Calculated properties

compound, space group, case, theory, electronic DOS in a window of about ±0.4 eV centered on the Fermi energy [states/eV per atom]
TaMo2Si6, C222, "neutral Mo vacancy, 36-atom cell", r2SCAN, 0.291
Pd5Al2, P-1, "neutral Pd-on-Al antisite, 28-atom cell", r2SCAN, 0.425
Cu₂HfSn₄Zr, P4mm, "Y-for-Zr substitution, sublattice concentration 1/4", r2SCAN, 0.395
Cu₆GaZn, P6̄m2, "neutral Cu vacancy (site 2 of 2), supercell size: 24 atoms", r2SCAN, 0.271